Calculated properties

crystal, system, method, remark, result
a-InGaZnO4 at a low density of 5.53 g/cm³, "Ga atom (bonded to 4 O; to 5 O without the defect; 2.34 Å from the defect) at an O vacancy (charge 0; the missing O was bonded to 1 In, 2 Ga and 1 Zn; nearest metals Zn at 1.5 Å, Ga at 1.7 Å, Ga at 2.3 Å, In at 2.4 Å and Ga at 3.7 Å)", r2SCAN, not checked against measurements; a learned potential made the glass; with the core hole its sign may differ, initial-state Ga 1s binding-energy shift (relative to its element's mean in the defect-free film) 0.07 eV; initial-state Ga 1s binding-energy shift (relative to the same atom without the defect) 0.23 eV
Ga-Zn-O in the amorphous phase (Ga:Zn at. ratio 2:1), "Ga atom (bonded to 4 O; 3.86 Å from the defect) at an O vacancy holding two H (charge 0; as two H on metals; the missing O was bonded to 3 Ga; nearest metals Ga at 1.9 Å, Ga at 2.0 Å, Ga at 2.4 Å, Ga at 3.3 Å and Ga at 3.4 Å)", r2SCAN, not checked against measurements; a learned potential made the glass; with the core hole its sign may differ, initial-state Ga 1s binding-energy shift (relative to its element's mean in the defect-free film) 0.16 eV; initial-state Ga 1s binding-energy shift (relative to the same atom without the defect) 0.13 eV
amorphous InGaZnO_x (In/Ga/Zn molar ratio 1/3/6), "Ga atom (neighbours O at 1.75, 1.76 and 1.77 Å; nearest metal Zn at 3.01 Å; 2.41 Å from the defect) at an O vacancy (charge +2; the missing O was bonded to 2 Ga and 2 Zn; nearest metals Zn at 2.4 Å, Ga at 2.4 Å, Zn at 2.5 Å, Ga at 3.0 Å and Zn at 3.1 Å)", r2SCAN, "not checked against measurements; a learned potential made the glass; without the cell's charged background, about 0.2 eV higher per unit of positive charge; with the core hole its sign may differ", initial-state Ga 1s binding-energy shift (relative to its element's mean in the defect-free film) 0.83 eV; initial-state Ga 1s binding-energy shift (relative to the same atom without the defect) 1.00 eV
In-Ga-O in the amorphous phase (In:Ga at. ratio 1:5), "Ga atom (with a share of the trapped electrons; neighbours O at 1.88, 1.94, 1.95 and 1.99 Å; nearest metal Ga at 2.81 Å; 2.07 Å from the defect) at an O vacancy holding one H (charge -1; as H on metal; the missing O was bonded to 1 In and 3 Ga; nearest metals Ga at 1.5 Å, Ga at 2.1 Å, Ga at 2.1 Å, In at 2.3 Å and In at 3.5 Å)", r2SCAN, "not checked against measurements; a learned potential made the glass; metals trap two of the electrons, and in HSE06 such forms are almost never as stable as charge +1; without the cell's charged background, about 0.2 eV higher per unit of positive charge; with the core hole its sign may differ", initial-state Ga 1s binding-energy shift (relative to its element's mean in the defect-free film) 0.13 eV; initial-state Ga 1s binding-energy shift (relative to the same atom without the defect) -0.01 eV
Ga-Zn-O in the amorphous phase (Ga:Zn at. ratio 1:1), "Ga atom (with a share of the trapped electrons; neighbours O at 1.82, 1.89 and 1.90 Å; nearest metal Zn at 2.41 Å; 2.09 Å from the defect) at an O vacancy holding one H (charge -1; as H on metal; the missing O was bonded to 2 Ga and 2 Zn; nearest metals Zn at 1.9 Å, Ga at 2.1 Å, Ga at 2.1 Å, Zn at 2.2 Å and Zn at 3.2 Å)", r2SCAN, "not checked against measurements; a learned potential made the glass; metals trap two of the electrons, and in HSE06 such forms are almost never as stable as charge +1; without the cell's charged background, about 0.2 eV higher per unit of positive charge; with the core hole its sign may differ", initial-state Ga 1s binding-energy shift (relative to its element's mean in the defect-free film) -0.73 eV; initial-state Ga 1s binding-energy shift (relative to the same atom without the defect) -0.77 eV
amorphous Ga2O3, "Ga atom (bonded to 4 O; 3.55 Å from the defect) at an O vacancy holding one H (charge -1; as H on metal; the missing O was bonded to 4 Ga; nearest metals Ga at 1.9 Å, Ga at 2.1 Å, Ga at 2.2 Å, Ga at 2.3 Å and Ga at 3.2 Å)", r2SCAN, "not checked against measurements; a learned potential made the glass; metals trap two of the electrons, and in HSE06 such forms are almost never as stable as charge +1; without the cell's charged background, about 0.2 eV higher per unit of positive charge; with the core hole its sign may differ", initial-state Ga 1s binding-energy shift (relative to its element's mean in the defect-free film) 0.14 eV; initial-state Ga 1s binding-energy shift (relative to the same atom without the defect) -0.12 eV
amorphous InGaZnO_x (In/Ga/Zn molar ratio 2/1/1), "Ga atom (bonded to 4 O; 3.65 Å from the defect) at an O vacancy (charge 0; the missing O was bonded to 1 In, 1 Ga and 1 Zn; nearest metals Ga at 1.5 Å, In at 1.7 Å, Zn at 2.0 Å, Ga at 3.1 Å and Zn at 3.5 Å)", r2SCAN, not checked against measurements; a learned potential made the glass; with the core hole its sign may differ, initial-state Ga 1s binding-energy shift (relative to its element's mean in the defect-free film) 0.00 eV; initial-state Ga 1s binding-energy shift (relative to the same atom without the defect) -0.01 eV
amorphous InGaZnO_x (In/Ga/Zn molar ratio 5/1/3), "Ga atom (bonded to 5 O; 3.91 Å from the defect) at an O vacancy holding one H (charge +1; as H on metal; the missing O was bonded to 3 In and 1 Zn; nearest metals In at 1.9 Å, In at 2.5 Å, In at 2.5 Å, Zn at 2.6 Å and In at 3.3 Å)", r2SCAN, "not checked against measurements; a learned potential made the glass; includes a lasting rearrangement of the glass; without the cell's charged background, about 0.2 eV higher per unit of positive charge; with the core hole its sign may differ", initial-state Ga 1s binding-energy shift (relative to its element's mean in the defect-free film) 0.08 eV; initial-state Ga 1s binding-energy shift (relative to the same atom without the defect) 0.01 eV
amorphous InGaZnO_x (In/Ga/Zn molar ratio 1/3/2), "Ga atom (neighbours O at 1.81, 1.84, 1.84 and 1.88 Å; nearest metal Zn at 3.08 Å), pristine, quenched model 7", r2SCAN, not checked against measurements; a learned potential made the glass, initial-state Ga 1s binding-energy shift (relative to its element's mean in the defect-free film) 0.07 eV
amorphous In-Ga-Zn oxide (In:Ga:Zn = 1:4:1), "Ga atom (bonded to 4 O; 3.51 Å from the defect) at interstitial H (charge +1; as a hydroxyl; nearest metals Ga at 2.5 Å, Zn at 2.5 Å, In at 3.0 Å, Ga at 3.4 Å and In at 3.4 Å)", r2SCAN, "not checked against measurements; a learned potential made the glass; without the cell's charged background, about 0.2 eV higher per unit of positive charge; with the core hole its sign may differ", initial-state Ga 1s binding-energy shift (relative to its element's mean in the defect-free film) -0.30 eV; initial-state Ga 1s binding-energy shift (relative to the same atom without the defect) 0.01 eV
amorphous InGaZnO_x (In/Ga/Zn molar ratio 3/1/2), "Ga atom (bonded to 4 O; 3.77 Å from the defect) at an O vacancy holding one H (charge +1; as H on metal; the missing O was bonded to 3 In; nearest metals In at 2.1 Å, In at 2.2 Å, In at 2.6 Å, Zn at 3.3 Å and Zn at 3.5 Å)", r2SCAN, "not checked against measurements; a learned potential made the glass; without the cell's charged background, about 0.2 eV higher per unit of positive charge; with the core hole its sign may differ", initial-state Ga 1s binding-energy shift (relative to its element's mean in the defect-free film) -0.20 eV; initial-state Ga 1s binding-energy shift (relative to the same atom without the defect) -0.09 eV
amorphous In-Ga-Zn oxide (In:Ga:Zn = 1:2:1), "Ga atom (with a share of the trapped electrons; neighbours O at 1.88, 1.91, 1.98 and 2.15 Å; nearest metal In at 2.79 Å; 3.64 Å from the defect) at interstitial H (charge -1; as a hydroxyl; nearest metals Zn at 2.5 Å, Zn at 2.5 Å, Zn at 2.5 Å, Ga at 3.2 Å and Ga at 3.2 Å)", r2SCAN, "not checked against measurements; a learned potential made the glass; metals trap two of the electrons, and in HSE06 such forms are almost never as stable as charge +1; includes a lasting rearrangement of the glass; without the cell's charged background, about 0.2 eV higher per unit of positive charge; with the core hole its sign may differ", initial-state Ga 1s binding-energy shift (relative to its element's mean in the defect-free film) 0.21 eV; initial-state Ga 1s binding-energy shift (relative to the same atom without the defect) 0.50 eV
amorphous InGaZnO_x (In/Ga/Zn molar ratio 4/2/3), "Ga atom (bonded to 4 O; 2.62 Å from the defect) at an O vacancy (charge 0; the missing O was bonded to 2 In, 1 Ga and 1 Zn; nearest metals In at 1.7 Å, Zn at 1.9 Å, In at 2.5 Å, Ga at 2.6 Å and Zn at 3.5 Å)", r2SCAN, not checked against measurements; a learned potential made the glass; it may ionize in a larger cell; with the core hole its sign may differ, initial-state Ga 1s binding-energy shift (relative to its element's mean in the defect-free film) -0.15 eV; initial-state Ga 1s binding-energy shift (relative to the same atom without the defect) 0.21 eV
amorphous InGaZnO_x (In/Ga/Zn molar ratio 2/3/1), "Ga atom (bonded to 4 O; 3.73 Å from the defect) at interstitial H (charge -1; as a hydroxyl; nearest metals Ga at 2.4 Å, In at 2.6 Å, Ga at 2.6 Å, In at 3.0 Å and Zn at 3.1 Å)", r2SCAN, "not checked against measurements; a learned potential made the glass; metals trap two of the electrons, and in HSE06 such forms are almost never as stable as charge +1; without the cell's charged background, about 0.2 eV higher per unit of positive charge; with the core hole its sign may differ", initial-state Ga 1s binding-energy shift (relative to its element's mean in the defect-free film) -0.41 eV; initial-state Ga 1s binding-energy shift (relative to the same atom without the defect) -0.39 eV
amorphous InGaZnO_x (In/Ga/Zn molar ratio 1/1/2), "Ga atom (neighbours O at 1.87, 1.95, 1.95 and 1.98 Å; H at 1.72 Å; nearest metal Zn at 2.90 Å; 1.72 Å from the defect) at interstitial H (charge -1; as H on metal; nearest metals Ga at 1.7 Å, In at 1.9 Å, Zn at 2.7 Å, In at 3.1 Å and Zn at 3.2 Å)", r2SCAN, "not checked against measurements; a learned potential made the glass; usually not the lowest form at this charge; without the cell's charged background, about 0.2 eV higher per unit of positive charge; with the core hole its sign may differ", initial-state Ga 1s binding-energy shift (relative to its element's mean in the defect-free film) 0.26 eV; initial-state Ga 1s binding-energy shift (relative to the same atom without the defect) 0.20 eV
amorphous InGaZnO_x (In/Ga/Zn molar ratio 3/1/1), "Ga atom (bonded to 4 O; 3.69 Å from the defect) at interstitial H (charge -1; as H on metal; nearest metals Zn at 1.7 Å, In at 1.9 Å, In at 3.0 Å, In at 3.3 Å and Ga at 3.4 Å)", r2SCAN, "not checked against measurements; a learned potential made the glass; usually not the lowest form at this charge; without the cell's charged background, about 0.2 eV higher per unit of positive charge; with the core hole its sign may differ", initial-state Ga 1s binding-energy shift (relative to its element's mean in the defect-free film) 0.16 eV; initial-state Ga 1s binding-energy shift (relative to the same atom without the defect) 0.04 eV